compound; space group; case; lab value; functional; remark; result
Pb₇SnTe₈; Fm3̄m, no. 225; -; -; r²SCAN+rVV10; -; "elongation of the equilibrium crystal habit 1; flatness of the minimum-surface-energy crystal shape 1; Wulff area ratio A_{hkl}/A_total for the dominant form 49 %; ⟨γ⟩_Wulff 0.38 J m⁻²; formation energy ΔEf for a 5 nm crystallite -0.356 eV/atom; equilibrium crystal shape (ECS) sphericity Ψ 0.928"
calcite-type FeBO₃; -; -; -; r²SCAN+U; -; formation energy per atom -2.19 eV/atom
B32 LiIn (3 1 1); -; -; -; DFT (PBEsol); -; specific surface energy 0.71 J m⁻²
PbZrO4; P21212; -; -; r2SCAN meta-GGA; -; mean atomic volume 12.8 Å³/atom
PrRh2Si2; I4/mmm; (103) surface; -; r2SCAN meta-GGA; -; specific surface energy 1.54 J m⁻²
Cr₂UO₆; P3̄1m, no. 162; neutral O monovacancy, O-rich; -; r²SCAN+U; -; E_f 4.64 eV
B1 ZrC (1 0 0); -; -; ZrC (Fm-3m): work function 3.9 eV; DFT-LDA; -; work function 4.38 eV
Cs₂CaH₄; I4/mmm, no. 139; -; -; r²SCAN+U ΔSCF, scaled to measurement; -; estimated energy of the first Ce³⁺ 4f–5d absorption band 2.30 eV
Mn₁₆Rh₁₅AgSi₁₆; Cm, no. 8; -; -; DFT (PBEsol); -; net spin moment 1.08 μ_B/atom
cubic Y2O3; Ia-3; -; formation enthalpy -3.9501 eV/atom (C-type (bcc), 298.15 K); r²SCAN+U+rVV10; -; formation energy per atom -3.95 eV/atom
TiP₂; Pnma, no. 62; -; -; r2SCAN meta-GGA; -; net spin moment 0.00 μ_B/atom
Fe₅SiB₂; I4/mcm, no. 140; S interstitial; -; r2SCAN meta-GGA; -; "Eb of one added S atom -3.45 eV; lattice volume expansion due to a single sulfur interstitial 14.9 Å^3; change in the cell's net magnetic moment due to a single sulfur interstitial -1.02 μ_B"
CdIn₄Bi₄S; R3m, no. 160; neutral S monovacancy, S-rich; -; r²SCAN+rVV10; -; E_f 1.93 eV
LiMg6InO8; P4/mmm; -; -; r2SCAN meta-GGA; -; mean atomic volume 9.6 Å³/atom
YIn₃S₆; P2₁/m, no. 11; -; -; DD-r²SCANH with spin-orbit coupling; -; DD-r²SCANH Eg(min. direct) − Eg(fundamental) 0.19 eV
Ba3Sr4O7; R-3m; -; -; HSE06 hybrid DFT; -; "calculated smallest direct gap 4.05 eV; calculated electronic band gap Eg with SOC included 3.99 eV"
HoPtGe; Pnma; -; -; r2SCAN meta-GGA; -; formation energy per atom -1.24 eV/atom
Ba₃Fe₂O₆; P2₁/c, no. 14; -; -; r2SCAN meta-GGA; -; mean atomic volume 16.5 Å³/atom
TbO(OH); P2₁/m, no. 11; (0 0 1) surface; -; HSE06, as a correction to r²SCAN+rVV10; 4f levels left out; "E_vac − E_VBM (HSE06) 5.59 eV; E_vac − EC (HSE06) 0.02 eV"
Hf₂ZrN; C2/c, no. 15; -; -; r2SCAN meta-GGA; -; calculated energy band gap 0.00 eV
La₁₀Cu₂Sn₃Bi₃; P6̄2m, no. 189; -; -; r²SCAN+rVV10; -; "highest magnetic moment on any atom 0.42 μ_B; saturation magnetization 0.12 T; magnitude of the spin polarization at the Fermi level 9 %"
Zr₃C₂; R3̄m, no. 166; B interstitial; -; r2SCAN meta-GGA; for that concentration alone; Eb of one added B atom 1.09 eV
Cu₂ZnIn₂S₅; C222₁, no. 20; -; -; r²SCAN+rVV10; -; net spin moment 0.00 μ_B/atom
CaV₃O₈; P2₁/m, no. 11; element: O; -; r²SCAN+U; -; O vacancy formation energy E_vac at the surface 2.49 eV
ErCu₄Ag; F4̄3m, no. 216; -; -; r2SCAN meta-GGA; -; formation energy per atom -0.25 eV/atom
Mn3Zn5; Cmmm; -; -; r2SCAN meta-GGA; -; mean atomic volume 14.1 Å³/atom
SrSI; C2/m, no. 12; -; -; r²SCAN+rVV10; -; mean atomic volume 35.6 Å³/atom
Cs₂TaNiS₄; C2/c, no. 15; -; -; r²SCAN+rVV10; the magnetic order is undecided; net spin moment 0.12 μ_B/atom
TaV₃C (2 0 3); Pnma, no. 62; -; -; r2SCAN meta-GGA; -; work function 4.09 eV
Pb2CdTeO6; P21/c; -; -; HSE06 hybrid DFT; -; "calculated smallest direct gap 3.35 eV; calculated electronic band gap Eg with SOC included 3.20 eV"
LuNiGe2; Immm; -; -; r2SCAN meta-GGA; -; "calculated density 9.33 g/cc; formation energy ΔEcp relative to the most competing phases -19 meV per atom; E_coh 4.83 eV/atom; total DOS at the Fermi energy 0.34 per eV per atom"
PdCdSb; F4̄3m, no. 216; -; -; r2SCAN meta-GGA; -; "calculated density 8.60 g/cc; formation energy ΔEcp relative to the most competing phases -30 meV per atom; E_coh 2.94 eV/atom; total DOS at the Fermi energy 0.34 per eV per atom"